DFT results

[HSE06@PBE] ClF4Ge4N (space group Cm, #8), nanosheet, 2 layers: theoretical band gap = 2.7 eV
[DFT (LDA)] delta-AuSn (space group P63/mmc), (10-10) surface, 7.5 Å film: theoretical band gap = 0.0 eV [experimental value: bulk AuSn (B8_1, P63/mmc): band gap 0 eV (a metal, no gap)]